Within PBEsol, a 2D sheet of Sn3S2Se4 (biaxial strain ε∥ = +1.6%) (remark: doubtful) is found to have a VBM depth below vacuum of 6.11 eV.
A 2D sheet of HfSnS4 was studied in r²SCAN, where its VBM depth below vacuum equals 6.96 eV.
Within PBEsol, a 2D sheet of BaSnO2 (constrained to the PbSnO2 lattice) (remark: doubtful) is found to have a VBM depth below vacuum of 4.49 eV.
Within PBEsol, a 2D sheet of WSSe (remark: doubtful) is found to have a VBM depth below vacuum of 5.79 eV.